Crystal  Space group  Case  Theory  Remark  Result
rhombohedral indium gallium zinc oxide (ZnInGaO4)  R3m, No. 160  point defect Na_In  r2SCAN with HSE06 band edges  a further charge may be stable  most positive stable charge state 0.00 e; lowest charge state that is stable -2 e
2H-tungsten diselenide  -  point defect C_Se  DD-RSH-CAM  a further charge may be stable  most positive stable charge state 0.00 e; lowest charge state that is stable -1 e
bixbyite indium oxide  -  point defect Ag_In, on the 24d site with 6 O neighbours at a mean 2.19 Å  r2SCAN with HSE06 band edges  the carriers may be the host's own; a charge may not be stable  most positive stable charge state 2 e
tetragonal zirconia  -  point defect P_O  DD-RSH-CAM  a further charge may be stable; this method missed its lab check  most positive stable charge state 7 e; lowest charge state that is stable -1 e
monoclinic Al7ScN8  Cm, No. 8  point defect Ta_Al, an ordered alloy, on the 2a site with 4 N neighbours at a mean 1.91 Å  r2SCAN with HSE06 band edges  -  most positive stable charge state 2 e
In3AlAs4  P-43m  H on As's site, an ordered alloy  DD-RSH-CAM  -  most positive stable charge state 2 e; lowest charge state that is stable 0.00 e
alpha-germanium telluride  -  point defect Ru_Ge  HSE06 hybrid DFT  this method missed its lab check  most positive stable charge state 0.00 e
2H-tungsten disulfide  -  point defect Zn_i  r2SCAN+rVV10 with HSE06 band edges  a further charge may be stable; a lower state may be missing  most positive stable charge state 2 e; lowest charge state that is stable 0.00 e